Simulation summary

Compound & Space group & System & Functional & Remark & Result \\
\hline
CoPdO$_{2}$ delafossite & - & point defect $\mathrm{As_{O}}$, site fraction 1/14 & r2SCAN & doubtful & density of states within about 0.4 eV of the Fermi level 0.373 states/eV per atom \\
orthorhombic Ba$_{2}$Si & Pnma & (001) slab, 5.0 Å thin film & WC & - & work function 1.83 eV \\
MgCd5Te6 & P2 & Zn substituting for Cd (site 3 of 3), 1 in 10 & evGW0@r2SCAN & - & theoretical widest gap near the Fermi level 1.869 eV; theoretical gap between filled and empty levels 1.869 eV \\
Cs2SiH6 & Fm-3m & (110) surface, 5.9 Å film & HISS+SOC & - & theoretical band gap 3.68 eV \\
rhombohedral Al$_{4}$AgCo$_{2}$ & R3m & - & EAM (force field) & doubtful: it relaxed to a cell whose proportions differ from the given one's by over 8% & elastic constant C44 38.13 GPa; Poisson's ratio (Hill average) 0.320; longitudinal speed of sound in a polycrystal 5.489 km/s; transverse speed of sound in a polycrystal 2.825 km/s; elastic Debye temperature 381.4 K \\
Hg2CuTi-type CoMn$_{2}$Ge & - & point defect $\mathrm{Zn_{Mn}}$ (next to 4 Ge and 4 Mn), site fraction 1/16 & PBEsol & doubtful & substitution energy 1.08 eV \\
Sr2CaV2O7 & Amm2 & - & PET-OMAD-S (machine-learned potential) & - & bulk modulus 161 GPa \\
orthorhombic Al$_{9}$NbTi$_{2}$ & Immm & (001) slab, 17.2 Å thin film & r2SCAN & - & mean distance to the nearest neighbour 2.703 Å; distance between the film's outermost nuclei 15.40 Å; shortest distance between two atoms 2.689 Å \\